First-principles data

With DFT (PBEsol), we obtain for the (11-20) Al1 Li1 S2 surface (P3m1, #156) (9.4 Å film) an E$_{vac}$ − E$_{CBM}$ of 3.75 eV.
Calculations on a (111) film of Sn (about 8 Å thick) with DFT (PBE) yield a near-Fermi-level density of states (DOS, window half-width ≈ 0.2 eV) of 0.740 states/eV per atom.
Calculations on S2 Si1 (P2$_1$/c, #14) with HSE06 hybrid DFT yield a calculated electronic band gap of 3.98 eV.
With MACE-MPA-0 (machine-learned potential), we obtain for the (110) Cu1 Hf2 Pt1 surface (P4/mmm, #123) (4.7 Å film) a surface energy γ of 1.45 J/m^2.